Computed values

crystal, space group, functional, DMC correction to the cohesive energy [eV atom⁻¹]
dolomite CaMg(CO3)2, R-3, "diffusion Monte Carlo on cohesion (with LDA's fixed nodes, against r2SCAN)", -0.08